* dhcp potassium metal(10-10) surface, thickness t = 8.2 Å: DFT-PBE density of states within about 0.2 eV of the Fermi level 0.917 states/eV per atom
* moncheite (platinum ditelluride), (11-20) slab, thickness t = 4.1 Å: DFT-PBEsol (remark: doubtful) density of states within about 0.2 eV of the Fermi level 0.552 states/eV per atom
* Cu3 Ni1(11-20) surface [R-3m], thickness t = 3.7 Å: DFT (LDA) density of states within about 0.2 eV of the Fermi level 0.823 states/eV per atom
* Au (gold), (311)-cut slab, thickness ≈ 12 Å, Co substituted for the outermost Au: DFT-PBEsol density of states within about 0.2 eV of the Fermi level 1.000 states/eV per atom, spin polarisation near the Fermi level -67.99 %, largest spin moment on one atom 1.970 μB
* Mg1 Pb1(110) surface [P4/mmm], thickness t = 7.8 Å: DFT (LDA) density of states within about 0.2 eV of the Fermi level 0.529 states/eV per atom
* Ga2 Ir1 Li1(110) surface [Fm-3m], thickness t = 4.3 Å: DFT (LDA) density of states within about 0.2 eV of the Fermi level 0.400 states/eV per atom
* C14 HfOs2(10-10) surface, thickness t = 4.5 Å: DFT-PBE density of states within about 0.2 eV of the Fermi level 1.117 states/eV per atom
* As1 In1 S4 [P2/m], atomically thin sheet, 2 monolayers: PBE+D3(BJ) (remark: doubtful) density of states within about 0.2 eV of the Fermi level 0.252 states/eV per atom
* Ag1 Co1 Sb2(10-10) surface [P-3m1], thickness t = 3.5 Å: DFT (LDA) density of states within about 0.2 eV of the Fermi level 1.150 states/eV per atom
* As1 I1 Pd1 Pt1 [R3m], atomically thin sheet, 3 monolayers: optB88-vdW density of states within about 0.2 eV of the Fermi level 0.430 states/eV per atom
* Co3 V1(100) surface [I4/mmm], thickness t = 6.9 Å: DFT-PBEsol (remark: doubtful) density of states within about 0.2 eV of the Fermi level 1.298 states/eV per atom, spin polarisation near the Fermi level -39.37 %, largest spin moment on one atom 1.552 μB
* Au1 Pd1 Sn8(100) surface [C222], thickness t = 9.9 Å: DFT (r2SCAN) density of states within about 0.2 eV of the Fermi level 0.356 states/eV per atom
* FePtNi [P3m1]: DFT-PBE density of states within about 0.2 eV of the Fermi level 0.896 states/eV per atom, mean Fermi velocity 3.930 10⁵ m/s, spin polarisation near the Fermi level -58.97 %, largest spin moment on one atom 2.830 μB
* HfTiC2 [Pmmn], (010) surface, 4.5 Å film: DFT-PBE density of states within about 0.2 eV of the Fermi level 0.153 states/eV per atom
* FeSbO4 [I41md], (110) surface, 4.7 Å film: DFT-PBE density of states within about 0.2 eV of the Fermi level 0.213 states/eV per atom, spin polarisation near the Fermi level 1.32 %, largest spin moment on one atom 3.859 μB
* orthorhombic TiNiSi(100) surface, thickness t = 6.1 Å: DFT (LDA) density of states within about 0.2 eV of the Fermi level 0.798 states/eV per atom
* MnP-type iridium monosilicide(100) surface, thickness t = 5.5 Å: DFT-PBEsol density of states within about 0.2 eV of the Fermi level 0.880 states/eV per atom
* Ba1 Hg1 Pb1 [C2/m]: DFT-PBEsol (remark: doubtful) density of states within about 0.2 eV of the Fermi level 0.237 states/eV per atom
* D0a TaNi3(100) surface, thickness t = 8.4 Å: DFT-PBEsol density of states within about 0.2 eV of the Fermi level 0.670 states/eV per atom
* CoTe2 [P-3m1]: DFT (r2SCAN) density of states within about 0.2 eV of the Fermi level 0.454 states/eV per atom, mean Fermi velocity 6.167 10⁵ m/s
* Cu2 Se2 Tl1 [I4/mmm]: DFT-PBE density of states within about 0.2 eV of the Fermi level 0.446 states/eV per atom
* CoZnOS [P3m1]: DFT-PBEsol density of states within about 0.2 eV of the Fermi level 0.708 states/eV per atom, mean Fermi velocity 1.335 10⁵ m/s, spin polarisation near the Fermi level -91.98 %, largest spin moment on one atom 2.322 μB
* Fe2 Mn1 Ni3(110) surface [Pmmm], thickness t = 4.0 Å: DFT-PBEsol density of states within about 0.2 eV of the Fermi level 0.855 states/eV per atom, spin polarisation near the Fermi level -56.06 %, largest spin moment on one atom 3.531 μB
* Cu, (001) film, about 7 Å thick, with Al for the outermost Cu: DFT-PBEsol density of states within about 0.2 eV of the Fermi level 0.482 states/eV per atom